Simulation summary

compound, system, functional, remark, result
MoOBr2 on Mo/N-terminated β-Mo2N(001), -, rev-vdW-DF2, "this method missed its lab check on binding energies; some starts fell apart, so it may be short-lived", Gibbs adsorption energy within the harmonic approximation at 200 °C and 10 Pa -3.36 eV; Gibbs adsorption energy within the harmonic approximation at 300 °C and 10 Pa -3.05 eV; Gibbs adsorption energy within the harmonic approximation at 400 °C and 10 Pa -2.75 eV
Al-substituted polar orthorhombic HfO2 with Al on 6.25% of cation sites and 1.56% of the O sites vacant to compensate it, "Hf30Al2O63 SQS supercell, one configuration, matched to the polar phase's (001) plane at -3% biaxial strain, own lowest-energy orientation", r2SCAN+rVV10, not checked against measurements, energy relative to the polar o-phase (Pca2_1) film -57.6 meV per formula unit
isolated Mo adatom on Ru(0001) whose top layer contains Ir at a fraction of 1/4, -, PBEsol, not checked against measurements; the added element's arrangement is assumed, hopping barrier along the easiest diffusion direction 0.655 eV
loss of F⁻ on electron attachment to an isolated CF3CH=CHF molecule to leave neutral CF3CHCH, "parent molecule: (E)-1,3,3,3-tetrafluoropropene", CCSD(T)//ωB97X-D3(BJ), not checked against measurements, thermodynamic threshold energy at 0 K 1.95 eV